DFT results

## amorphous In-Ga-O with In:Ga = 1:1, O atom (bonded to 1 In and 2 Ga; 3.12 Å from the defect) at an O vacancy (charge 0; the missing O was bonded to 2 In and 1 Ga; nearest metals Ga at 1.5 Å, In at 1.7 Å, In at 2.7 Å, Ga at 3.1 Å and Ga at 3.2 Å)
LAK on r2SCAN geometries results
remark: such values missed their lab check; a learned potential made the glass
¹⁷O quadrupole coupling constant (C_Q): 4.35 MHz

## dissociative ionization channel Ni(allyl)(g) + e⁻ → Ni(g) + allyl⁺(g) + 2 e⁻
r2SCAN-D4//ωB97X-D3(BJ) results
remark: not checked against measurements; an electronic state is unsure
thermochemical onset at 0 K: 10.36 eV